Calculated properties

* calcium aluminum carbide (CaAl2C2) in P-3m1, trigonal, -3.6% biaxial strain in the (0001) plane: PBEsol average volume per atom 12 Å³ per atom
* InGaS2Se in Cm, monoclinic, +0.75% biaxial strain in the (001) plane: HSE06 average volume per atom 26 Å³ per atom
* barium platinum nickel arsenide (BaPtNiAs2) in I-4m2, tetragonal: HSE06 average volume per atom 21 Å³ per atom
* Mg2TiGeSe6 in R3, rhombohedral: rMS-RPBEl average volume per atom 23 Å³ per atom
* intermetallic Mg2ScAu in F-43m, cubic: vdW-DF3-opt1 average volume per atom 19 Å³ per atom
* AgAlSiSe4 in I-4, tetragonal, +1% uniaxial strain along [001]: r²SCAN average volume per atom 25 Å³ per atom
* intermetallic ScZrRuRh in F-43m, cubic: PET-OMat-S (machine-learned potential) average volume per atom 17 Å³ per atom
* intermetallic ScAu2Sn in I4/mmm, tetragonal: PBEsol average volume per atom 19 Å³ per atom
* CaCuPN in P4/nmm, tetragonal: HSE03 average volume per atom 14 Å³ per atom
* beryllium zinc sulfide (BeZnS2) in P-4m2, tetragonal: rSCAN average volume per atom 17 Å³ per atom
* intermetallic Cu3Sn2 in C2/m, monoclinic: PBEsol average volume per atom 17 Å³ per atom
* intermetallic TaW3 in P4/mmm, tetragonal: OFR2 average volume per atom 16 Å³ per atom